Task: estimate the r2SCAN+rVV10 result for perovskite SrZrO3 with 1 Sr for Zr and 1 O vacancy in 8 formula units (lowest arrangement found, stress-free, space group P1) (remark: not checked against measurements).
Answer: Zr-site ECoN 5.7, largest deviation of Zr from its ideal lattice site 0.23 Å and largest deviation of O from its ideal lattice site 0.74 Å

Q: What does r2SCAN+rVV10 give for polar orthorhombic (Pca21) ZrO2 with C on 3.12% of the anion sites and compensating vacancies on 3.12% of the O sites (stress-free, Zr32C2O60 cell)?
A: The effective coordination of Zr atoms is 6.5, the average bond length of Zr is 2.148 Å, the effective coordination of O atoms is 3.4, the average bond length of O is 2.147 Å, the effective coordination of C atoms is 3.9 and the average bond length of C is 2.175 Å.